| formula | case | theory | remark | Fermi contact term for ⁶⁹Ga [MHz] | b(⁶⁹Ga) (axial hf term, A∥ = a + 2b) [MHz] |
|---|---|---|---|---|---|
| hexagonal GaN | Al_Ga–Nᵢ, charge +2, spin 1/2, about C1 symmetry, nucleus: Ga with 4 N at 1.94 to 1.96 Å, 3.95 Å from the atom with the most spin | r²SCAN on HSE06 geometries | the isotropic part lacks core polarization; in a test radical the isotropic part was over 25% off the all-electron value | -7.74 | 0.54 |